DFT results

According to SevenNet-0 (machine-learned potential), PdAu (0 0 1) in No. 10 (film 18.4 angstroms in thickness) has a specific surface energy of 1.02 J/m^2.
According to DFT-r2SCAN, KSbS2 (0 0 1) in No. 15 (film 11.7 angstroms in thickness) has a specific surface energy of 0.16 J/m^2.
According to MACE-MPA-0 (machine-learned potential), AgFeAs (0 0 1) in No. 129 (film 6.1 angstroms in thickness) has a specific surface energy of 0.58 J/m^2.
According to MACE-MPA-0 (machine-learned potential), BaSrCuO2Br (11-20) in No. 160 (film 4.1 angstroms in thickness) has a specific surface energy of 0.44 J/m^2.
At the DFT-PBEsol level, HfTiC2 (1 1 0) in No. 123 (film 11.2 angstroms in thickness) shows a specific surface energy of 1.82 J/m^2.
At the DFT-PBEsol level, AlB2N3 (11-20) in No. 156 (film 4.1 angstroms in thickness) shows a specific surface energy of 1.91 J/m^2.
At the MACE-MPA-0 (machine-learned potential) level, the (11-20) surface of GeSi2C2Sn in P3m1 (7.0 Å film) shows a specific surface energy of 0.88 J/m^2.
According to SevenNet-0 (machine-learned potential), Pt2CuAl6 (1 0 0) in No. 139 (film 8.3 angstroms in thickness) has a specific surface energy of 1.06 J/m^2.
At the PBE+D3(BJ) level, the (11-20) surface of Cd5S3SeTe in R3m (6.4 Å film) (remark: doubtful: it includes the strain energy of another functional's geometry) shows a specific surface energy of 0.49 J/m^2.
According to DFT-PBEsol, vacancy-ordered double perovskite Cs2PtBr6 (1 1 0) in No. 225 (film 3.8 angstroms in thickness) has a specific surface energy of 0.12 J/m^2.
According to DFT-PBE, the (10-10) surface of TaMoN2 in P-3m1 (5.0 Å film) has a specific surface energy of 1.84 J/m^2.
At the DFT-PBEsol level, HfSi (11-20) in No. 194 (film 3.7 angstroms in thickness) (remark: doubtful: it includes the strain energy of another functional's geometry) shows a specific surface energy of 1.62 J/m^2.
At the DFT-PBE level, B2 ScCd (1 1 0) in No. 221 (film 7.4 angstroms in thickness) (remark: doubtful: it includes the strain energy of another functional's geometry) shows a specific surface energy of 1.11 J/m^2.
At the DFT-PBEsol level, the (010) surface of In2AlPSb2 in Cm (8.8 Å film) shows a specific surface energy of 0.54 J/m^2.
According to DFT-PBEsol, the (11-20) surface of Cu2GaAl2 in P3m1 (8.2 Å film) has a specific surface energy of 1.02 J/m^2.
According to MACE-MPA-0 (machine-learned potential), the (110) surface of zinc-blende InSb in F-43m (11.7 Å film) has a specific surface energy of 0.42 J/m^2.
At the DFT-PBEsol level, ScNbInC (10-10) in No. 186 (film 14.1 angstroms in thickness) (remark: doubtful: it includes the strain energy of another functional's geometry) shows a specific surface energy of 2.41 J/m^2.
According to DFT-PBEsol, TiZrCN (1 1 0) in No. 123 (film 6.7 angstroms in thickness) has a specific surface energy of 1.40 J/m^2.
According to r2SCAN+SOC, InGaAlAs3 (10-10) in No. 186 (film 7.1 angstroms in thickness) (remark: doubtful: it includes the strain energy of another functional's geometry) has a specific surface energy of 0.57 J/m^2.
At the DFT-r2SCAN level, the (001) surface of rock-salt AlAs in Fm-3m (10.5 Å film) shows a specific surface energy of 0.43 J/m^2.
According to PBE+D3(BJ), MgZn3O4 (0 1 0) in No. 38 (film 4.0 angstroms in thickness) (remark: doubtful: it includes the strain energy of another functional's geometry) has a specific surface energy of 2.85 J/m^2.
According to DFT-PBEsol, hcp Ni (0001) (film 16.1 angstroms in thickness) has a specific surface energy of 2.24 J/m^2. When Ni (Fm-3m) is measured, the mean surface energy is 2.3 J/m².
At the PET-MAD-S 1.6 (machine-learned potential) level, the (110) surface of rock-salt InN in Fm-3m (11.5 Å film) shows a specific surface energy of 1.83 J/m^2.
According to PET-OMat-S (machine-learned potential), TiSi (1 0 0) in No. 65 (film 10.9 angstroms in thickness) has a specific surface energy of 1.49 J/m^2.
At the DFT-PBEsol level, epsilon-Ti2N (0 0 1) in No. 136 (film 7.5 angstroms in thickness) shows a specific surface energy of 3.01 J/m^2.
At the MACE-MPA-0 (machine-learned potential) level, the (0001) surface of Ru3Ga in P63/mmc (4.3 Å film) shows a specific surface energy of 1.84 J/m^2.
At the SevenNet-0 (machine-learned potential) level, rutile VO2 (0 0 1) in No. 136 (film 7.1 angstroms in thickness) shows a specific surface energy of 1.22 J/m^2.
At the DFT-PBEsol level, CoCu4 (1 0 0) in No. 12 (film 3.7 angstroms in thickness) shows a specific surface energy of 2.02 J/m^2.
According to DFT-PBE, InAlSb2 (0 1 0) in No. 8 (film 5.7 angstroms in thickness) has a specific surface energy of 0.13 J/m^2.
According to RPBE, CaMnSi (1 0 0) in No. 129 (film 5.9 angstroms in thickness) (remark: doubtful: it includes the strain energy of another functional's geometry) has a specific surface energy of 1.22 J/m^2.
According to DFT-PBE, η2-AlCu (1 0 0) (film 15.9 angstroms in thickness) has a specific surface energy of 1.52 J/m^2.
At the MEAM (force field) level, the (001) surface of Mg in Fm-3m (11.3 Å film) shows a specific surface energy of 0.80 J/m^2. When Mg (P63/mmc) is measured, the mean surface energy is 0.79 J/m².